{"formula": "tetragonal spinel LiZnNbO4", "xc": "HSEsol", "calculated smallest direct gap [eV]": 4.77}
{"formula": "half-Heusler YNiSb", "case": "on the r2SCAN structure", "xc": "DD-r2SCANH", "calculated smallest direct gap [eV]": 1.49}